Simulation summary

Formula  Space group  Theory  Result
Y6BiP2Te3  C2/m  r2SCAN+rVV10  N(EF) with SOC 0.28 per eV per atom
La2PdAu3  Pmm2  r2SCAN  N(EF) with SOC 0.64 per eV per atom
BaAu6Zn  R-3m  r2SCAN  N(EF) with SOC 0.28 per eV per atom
Hf2Rh2Au  P4/mbm  r2SCAN  N(EF) with SOC 0.64 per eV per atom
TaNiB  Pnma  r2SCAN  N(EF) with SOC 0.08 per eV per atom; spin-orbit-corrected cohesive energy E_coh 6.76 eV per atom
Pa9O2N14  P-3  r2SCAN  N(EF) with SOC 0.43 per eV per atom
Hf2AsS2  R-3m  r2SCAN+rVV10  N(EF) with SOC 0.32 per eV per atom
NbIrSi  Pnma  r2SCAN  N(EF) with SOC 0.20 per eV per atom; spin-orbit-corrected cohesive energy E_coh 6.72 eV per atom
CaIrZn2  Cmcm  r2SCAN  N(EF) with SOC 0.47 per eV per atom; spin-orbit-corrected cohesive energy E_coh 3.23 eV per atom
BaAlSn2  Cmcm  r2SCAN  N(EF) with SOC 0.37 per eV per atom
TiPt5Zn2  I4/mmm  r2SCAN  N(EF) with SOC 0.52 per eV per atom; spin-orbit-corrected cohesive energy E_coh 4.89 eV per atom
RbCuCrTeSeS  P21/m  r2SCAN  N(EF) with SOC 0.26 per eV per atom
Y6CoTe2  Amm2  r2SCAN+rVV10  N(EF) with SOC 0.79 per eV per atom
IrAu2Zn3  Cmmm  r2SCAN  N(EF) with SOC 0.25 per eV per atom
Cr2Ir3B5  Imm2  r2SCAN  N(EF) with SOC 0.33 per eV per atom; spin-orbit-corrected cohesive energy E_coh 5.99 eV per atom
La2VIr3P4  P-4m2  r2SCAN  N(EF) with SOC 0.37 per eV per atom; spin-orbit-corrected cohesive energy E_coh 5.66 eV per atom